First-principles data

Li2Ti6O13 in C2/m, (110) surface, ending in O over O and TiO by r2SCAN -> filled surface states above valence top 0.29 eV, tensile surface stress averaged over directions 2.1 N/m
Ca₂H₂O₅Si in Pbca, orthorhombic, (001) face, Ca-terminated, with O beneath by r2SCAN -> filled surface states above valence top 0.46 eV, empty surface states below conduction bottom 0.66 eV, tensile surface stress averaged over directions 1.6 N/m
C₁₆H₁₂N₂O₅Pb in C2/c, monoclinic, (010) face, terminated by 2 O, with 2 H beneath by r²SCAN+rVV10 -> filled surface states above valence top 0.20 eV, tensile surface stress averaged over directions 0.3 N/m
Nb₂O₇Sn₂ in C2/m, monoclinic, (11-1) face, terminated by 2 O, with SnNb beneath by r2SCAN -> filled surface states above valence top 0.12 eV, tensile surface stress averaged over directions -1.1 N/m
FeTaO4 in P2/c, (001) surface, ending in 2 O over FeTa by r²SCAN+U -> filled surface states above valence top 0.38 eV, tensile surface stress averaged over directions 1.0 N/m
O₂SrZn in Pnma, orthorhombic, (101) face, Zn-terminated, with Sr and O beneath by r2SCAN -> filled surface states above valence top 0.12 eV, empty surface states below conduction bottom 0.15 eV, tensile surface stress averaged over directions 0.0 N/m
SeO2 in P42/mbc, (100) surface, ending in O over SeO2 by r²SCAN+rVV10 -> filled surface states above valence top 0.13 eV, tensile surface stress averaged over directions -0.2 N/m
CuKS₄Tb₂ in Cmcm, orthorhombic, (001) face, terminated by half a layer of KCuS, with S beneath by r2SCAN (remark: 4f levels left out) -> filled surface states above valence top 0.47 eV, tensile surface stress averaged over directions 0.1 N/m
Ba₂Mg₂P₃ in C2/m, monoclinic, (100) face, Ba-terminated, with P beneath by r²SCAN+rVV10 -> filled surface states above valence top 0.20 eV, empty surface states below conduction bottom 0.24 eV, tensile surface stress averaged over directions 0.6 N/m
low-temperature 4H-MnO₃Sr, (001) face, terminated by half a layer of SrO, with O and Mn beneath by r²SCAN+U -> filled surface states above valence top 0.76 eV, empty surface states below conduction bottom 0.31 eV, tensile surface stress averaged over directions -0.1 N/m
In₆MoO₁₂ in R-3, rhombohedral, (0001) face, terminated by 3 O, with 3 O and 3 In beneath by r2SCAN -> filled surface states above valence top 0.13 eV, empty surface states below conduction bottom 0.18 eV, tensile surface stress averaged over directions 2.8 N/m
alpha-NaFeO2-type BiKSe₂, (10-11) face, terminated by half a layer of K, with Se beneath by r²SCAN+rVV10 -> filled surface states above valence top 0.18 eV, tensile surface stress averaged over directions 0.1 N/m